{"compound": "Ca2Co3Cu", "space_group": "R-3m", "system": "lattice fixed to that of Ca2Co3Au", "method": "r²SCAN", "frequency of the lowest Γ-point optical mode (negative values denote imaginary frequencies) [cm^-1]": 101.3}
{"compound": "Bi2S2Te", "space_group": "C2/m", "method": "rev-vdW-DF2", "single-crystal elastic constant C13 [GPa]": 25.04, "single-crystal elastic constant C33 [GPa]": 44.46, "single-crystal elastic constant C44 [GPa]": 28.86, "Poisson's ratio νH in the Hill approximation": 0.256}
{"compound": "Sr2PdAl", "space_group": "R3m", "method": "PET-OMat-S (machine-learned potential)", "polycrystalline shear modulus in the Voigt-Reuss-Hill approximation [GPa]": 9.56, "Hill Young's modulus EH [GPa]": 26.41, "single-crystal elastic constant C11 [GPa]": 48.54, "single-crystal elastic constant C12 [GPa]": 30.58, "single-crystal elastic constant C13 [GPa]": 28.30, "single-crystal elastic constant C33 [GPa]": 62.34}
{"compound": "InAl3AsSb3", "space_group": "R3m", "method": "PBEsol", "single-crystal elastic constant C13 [GPa]": 30.49, "single-crystal elastic constant C33 [GPa]": 101.2, "single-crystal elastic constant C44 [GPa]": 25.01, "Poisson's ratio νH in the Hill approximation": 0.279, "calculated Vickers hardness (empirical relation) [GPa]": 4.256, "longitudinal wave speed cL in a polycrystal [km/s]": 4.470}
{"compound": "TaWNiCu", "space_group": "Pmmm", "method": "r²SCAN", "heat of formation [eV per atom]": 0.1}
{"compound": "Ta2TiCo9", "space_group": "P-3m1", "method": "r²SCAN", "volume [Å3/atom]": 11}
{"compound": "LiLa2C3O9F", "space_group": "P-6m2", "method": "HSE06+BSE", "remark": "doubtful", "ground-state direct-exciton binding energy [eV]": 1.359, "index of refraction at 589 nm (excitons included)": 1.768}
{"compound": "Ta5W", "space_group": "C2/m", "method": "PBEsol", "frequency of the lowest Γ-point optical mode (negative values denote imaginary frequencies) [cm^-1]": 106.5}
{"compound": "Hf4AlN2Te", "space_group": "P-6m2", "method": "LDA", "remark": "doubtful: it includes the strain energy of another functional's geometry", "heat of formation [eV per atom]": -1.4}
{"compound": "B2 CoGa", "system": "ε = +2% along [001], all other strain components zero", "method": "PET-OMAD-S (machine-learned potential)", "remark": "without LO-TO splitting", "top zone-centre optical mode [cm^-1]": 230}
{"compound": "Zr2CoSi2", "space_group": "C2/m", "system": "under uniaxial strain of -1% in the [100] direction", "method": "PET-OMat-S (machine-learned potential)", "remark": "without LO-TO splitting", "top zone-centre optical mode [cm^-1]": 409}
{"compound": "A15 Ta3Pt", "method": "PBEsol", "remark": "without LO-TO splitting", "top zone-centre optical mode [cm^-1]": 235}